Calculated properties

crystal, symmetry, theory, atomic volume [Å3/atom]
SbSiSe, P-1, r²SCAN+rVV10, 28.3
W2FeLi2O8, P-1, r²SCAN+U, 10.6